Crystal  System  Theory  Remark  Shortest bond length Hf-O [Å]  Longest bond length Hf-O [Å]  Bond length Hf-N (to the adsorbate) [Å]
OH-terminated m-HfO₂(1̄11) (terminal OH: 2.3 nm⁻², bridging OH: 2.3 nm⁻²)  surface Hf atom (bonded to 6 O, and to N of the adsorbate; 1.8 Å below the adsorbate-free surface's top heavy atom; one of 2 alike) beside the adsorbed product of the step O-Hf(C5H5)(NMe2)2* + O → O-Hf(C5H5)(NMe2)(NMeCH2)* + OH (earlier: HfCp(NMe2)3 binds at O-H and loses NMe2 as HNMe2), adsorbed at a surface density of 0.76 × 10¹⁴ per cm²  r²SCAN+rVV10  the product may have lower forms  2.07  2.25  2.37